DFT results

Formula	Functional	Shortest bond from adsorbate O to surface Rh [Å]	Shortest bond from adsorbate C to surface Rh [Å]	O-C bond length within the adsorbate [Å]	Longest C-C bond length within the adsorbate [Å]
cyclic adsorbate cyclo[CCH(O)CHCHCH] on a Rh(211) slab	rev-vdW-DF2	2.09	2.02	1.42	1.54